Simulation summary

Formula, Space group, Method, Result
AgGaOSe, "R3m, No. 160", PBE, average DOS within approximately ±0.2 eV of the Fermi level 0.238 states/eV per atom; ⟨v_F⟩ 4.255 10⁵ m/s
alpha-Sr2CrO4, I4/mmm, r²SCAN, average DOS within approximately ±0.2 eV of the Fermi level 0.425 states/eV per atom; near-E_F spin polarization 100 %; largest local magnetic moment (spin contribution) 2.009 μB